Simulation summary

bare (0001)-oriented ruthenium surface, Hf atom (bonded to 10 C and 2 Cl, and to Ru of the surface) of intact adsorbed HfCp2Cl2, coverage 0.99 per nm² / RPBE ΔSCF on r2SCAN+rVV10 geometries (remark: its lab check passed, but had no case like this; its calibration, in a metal, may not carry over; at best metastable, as a reacted form is lower; less sure for a transition metal in a compound) / binding energy of the Hf 4f7/2 photoemission line (zero at the Fermi level, calibrated using one measured line): 16.08 eV